At the DFT (r2SCAN) level, hexagonal zirconium monophosphide (P6<sub>3</sub>/mmc) shows a Bader partial charge averaged over Zr sites of 1.72 e and a Bader partial charge averaged over P sites of -1.72 e.

At the DFT (r2SCAN) level, 6H-perovskite Ba<sub>3</sub>YbRu<sub>2</sub>O<sub>9</sub> shows a Bader partial charge averaged over Ba sites of 1.61 e, a Bader partial charge averaged over Yb sites of 2.08 e, a Bader partial charge averaged over Ru sites of 1.94 e and a Bader partial charge averaged over O sites of -1.20 e.

At the r²SCAN+rVV10 level, monoclinic KGe<sub>5</sub>Br<sub>11</sub> (C2/m) shows a Bader partial charge averaged over K sites of 0.88 e, a Bader partial charge averaged over Ge sites of 1.01 e and a Bader partial charge averaged over Br sites of -0.54 e.

According to r²SCAN+U, trigonal TlNiMo<sub>2</sub>O<sub>8</sub> (P-3m1) has a Bader partial charge averaged over Tl sites of 1.23 e, a Bader partial charge averaged over Ni sites of 1.48 e, a Bader partial charge averaged over Mo sites of 2.75 e and a Bader partial charge averaged over O sites of -1.03 e.

According to r²SCAN+U+rVV10, monoclinic Na<sub>2</sub>VCl<sub>5</sub> (C2/m) has a Bader partial charge averaged over Na sites of 0.88 e, a Bader partial charge averaged over V sites of 1.80 e and a Bader partial charge averaged over Cl sites of -0.71 e.

At the r²SCAN+U level, orthorhombic Mn<sub>2</sub>O(PO<sub>4</sub>) (Pnma) shows a Bader partial charge averaged over Mn sites of 1.73 e, a Bader partial charge averaged over P sites of 3.89 e and a Bader partial charge averaged over O sites of -1.47 e.

According to r²SCAN+rVV10, trigonal Rb<sub>3</sub>KW<sub>2</sub>S<sub>8</sub> (P-3m1) has a Bader partial charge averaged over Rb sites of 0.87 e, a Bader partial charge averaged over K sites of 0.80 e, a Bader partial charge averaged over W sites of 1.86 e and a Bader partial charge averaged over S sites of -0.89 e.

At the DFT (r2SCAN) level, Rb2KMg2F7 (I4/mmm) shows a Bader partial charge averaged over Rb sites of 0.89 e, a Bader partial charge averaged over K sites of 0.89 e, a Bader partial charge averaged over Mg sites of 1.79 e and a Bader partial charge averaged over F sites of -0.89 e.

According to DFT (r2SCAN), rhombohedral Sc<sub>3</sub>Ni<sub>2</sub>Al<sub>7</sub> (R-3m) has a Bader partial charge averaged over Sc sites of 1.45 e, a Bader partial charge averaged over Ni sites of -3.37 e and a Bader partial charge averaged over Al sites of 0.34 e.

At the DFT (r2SCAN) level, tetragonal Pd<sub>7</sub>GeP<sub>2</sub> (I4/mmm) shows a Bader partial charge averaged over Pd sites of -0.06 e, a Bader partial charge averaged over Ge sites of 0.40 e and a Bader partial charge averaged over P sites of 0.02 e.

According to r²SCAN+rVV10, C7H10CuN2O6 (P-1) has a Bader partial charge averaged over N sites of -1.13 e, a Bader partial charge averaged over H sites of 0.33 e, a Bader partial charge averaged over Cu sites of 1.16 e, a Bader partial charge averaged over C sites of 0.73 e and a Bader partial charge averaged over O sites of -1.21 e.

At the DFT (r2SCAN) level, cubic MgIrCuSn (F-43m) shows a Bader partial charge averaged over Mg sites of 1.62 e, a Bader partial charge averaged over Ir sites of -1.86 e, a Bader partial charge averaged over Cu sites of -0.18 e and a Bader partial charge averaged over Sn sites of 0.43 e.

At the DFT (r2SCAN) level, tetragonal Mg<sub>6</sub>NiRh<sub>2</sub> (P4<sub>2</sub>/mnm) shows a Bader partial charge averaged over Mg sites of 1.48 e, a Bader partial charge averaged over Ni sites of -1.74 e and a Bader partial charge averaged over Rh sites of -3.56 e.

At the DFT (r2SCAN) level, MgSc2S4 (Pnma) shows a Bader partial charge averaged over Mg sites of 1.68 e, a Bader partial charge averaged over Sc sites of 1.91 e and a Bader partial charge averaged over S sites of -1.37 e.

According to DFT (r2SCAN), double perovskite Sr<sub>2</sub>AlSbO<sub>6</sub> has a Bader partial charge averaged over Sr sites of 1.62 e, a Bader partial charge averaged over Al sites of 2.61 e, a Bader partial charge averaged over Sb sites of 3.11 e and a Bader partial charge averaged over O sites of -1.49 e.

At the DFT (r2SCAN) level, monoclinic Ca<sub>5</sub>Ga<sub>2</sub>Ge<sub>5</sub> (C2/m) shows a Bader partial charge averaged over Ca sites of 1.37 e, a Bader partial charge averaged over Ga sites of -0.39 e and a Bader partial charge averaged over Ge sites of -1.22 e.

At the DFT (r2SCAN) level, Hf4GaC2Se (P-6m2) shows a Bader partial charge averaged over Hf sites of 1.74 e, a Bader partial charge averaged over Ga sites of -1.09 e, a Bader partial charge averaged over C sites of -2.29 e and a Bader partial charge averaged over Se sites of -1.31 e.

At the DFT (r2SCAN) level, hexagonal Eu<sub>3</sub>WO<sub>6</sub>(BO<sub>3</sub>) (P6<sub>3</sub>) shows a Bader partial charge averaged over Eu sites of 2.17 e, a Bader partial charge averaged over W sites of 3.08 e, a Bader partial charge averaged over B sites of 2.39 e and a Bader partial charge averaged over O sites of -1.33 e.

At the DFT (r2SCAN) level, trigonal PbTiWO<sub>6</sub> (P-31c) shows a Bader partial charge averaged over Pb sites of 1.58 e, a Bader partial charge averaged over Ti sites of 2.34 e, a Bader partial charge averaged over W sites of 3.13 e and a Bader partial charge averaged over O sites of -1.17 e.

At the r²SCAN+U level, triclinic Cu<sub>5</sub>Mn<sub>2</sub>O<sub>10</sub> (P-1) shows a Bader partial charge averaged over Cu sites of 1.22 e, a Bader partial charge averaged over Mn sites of 1.98 e and a Bader partial charge averaged over O sites of -1.01 e.

At the DFT (r2SCAN) level, monoclinic RbPbPO<sub>4</sub> (P2<sub>1</sub>/m) shows a Bader partial charge averaged over Rb sites of 0.89 e, a Bader partial charge averaged over Pb sites of 1.42 e, a Bader partial charge averaged over P sites of 3.84 e and a Bader partial charge averaged over O sites of -1.54 e.

According to r²SCAN+U+rVV10, V2Cl3F (C2/m) has a Bader partial charge averaged over V sites of 1.48 e, a Bader partial charge averaged over Cl sites of -0.72 e and a Bader partial charge averaged over F sites of -0.81 e.

At the DFT (r2SCAN) level, CsKHgO2 (I4mm) shows a Bader partial charge averaged over Cs sites of 0.81 e, a Bader partial charge averaged over K sites of 0.85 e, a Bader partial charge averaged over Hg sites of 0.65 e and a Bader partial charge averaged over O sites of -1.16 e.

At the DFT (r2SCAN) level, orthorhombic YNiHf<sub>2</sub>N<sub>4</sub> (Cmcm) shows a Bader partial charge averaged over Y sites of 2.01 e, a Bader partial charge averaged over Ni sites of 0.44 e, a Bader partial charge averaged over Hf sites of 2.31 e and a Bader partial charge averaged over N sites of -1.77 e.

According to DFT (r2SCAN), orthorhombic CaRu<sub>4</sub>Si<sub>2</sub> (Cmmm) has a Bader partial charge averaged over Ca sites of 1.39 e, a Bader partial charge averaged over Ru sites of -0.30 e and a Bader partial charge averaged over Si sites of -0.09 e.

According to r²SCAN+rVV10, monoclinic C<sub>13</sub>H<sub>15</sub>NOS<sub>2</sub> (P2<sub>1</sub>) has a Bader partial charge averaged over C sites of 0.10 e, a Bader partial charge averaged over H sites of 0.05 e, a Bader partial charge averaged over O sites of -1.20 e, a Bader partial charge averaged over N sites of -1.22 e and a Bader partial charge averaged over S sites of 0.15 e.

According to DFT (r2SCAN), monoclinic Na<sub>3</sub>LiZr<sub>2</sub>O<sub>6</sub> (C2/m) has a Bader partial charge averaged over Na sites of 0.87 e, a Bader partial charge averaged over Li sites of 0.91 e, a Bader partial charge averaged over Zr sites of 2.59 e and a Bader partial charge averaged over O sites of -1.45 e.

At the r²SCAN+rVV10 level, trigonal RaSr<sub>2</sub>P<sub>2</sub> (P-3m1) shows a Bader partial charge averaged over Ra sites of 1.37 e, a Bader partial charge averaged over Sr sites of 1.38 e and a Bader partial charge averaged over P sites of -2.06 e.

According to r²SCAN+rVV10, triclinic C<sub>24</sub>H<sub>18</sub>N<sub>10</sub>O<sub>10</sub> (P-1) has a Bader partial charge averaged over C sites of 0.30 e, a Bader partial charge averaged over H sites of 0.21 e, a Bader partial charge averaged over O sites of -0.63 e and a Bader partial charge averaged over N sites of -0.47 e.

According to DFT (r2SCAN), trigonal HgCrIO<sub>6</sub> (P312) has a Bader partial charge averaged over Hg sites of 1.27 e, a Bader partial charge averaged over Cr sites of 1.89 e, a Bader partial charge averaged over I sites of 3.54 e and a Bader partial charge averaged over O sites of -1.12 e.

According to DFT (r2SCAN), tetragonal La<sub>2</sub>MgIr<sub>4</sub>Si<sub>3</sub> (P-4m2) has a Bader partial charge averaged over La sites of 1.60 e, a Bader partial charge averaged over Mg sites of 1.56 e, a Bader partial charge averaged over Ir sites of -1.70 e and a Bader partial charge averaged over Si sites of 0.67 e.

According to DFT (r2SCAN), tetragonal Sc<sub>5</sub>IrPt<sub>2</sub>In<sub>2</sub> (P4/mbm) has a Bader partial charge averaged over Sc sites of 1.54 e, a Bader partial charge averaged over Ir sites of -2.59 e, a Bader partial charge averaged over Pt sites of -1.95 e and a Bader partial charge averaged over In sites of -0.61 e.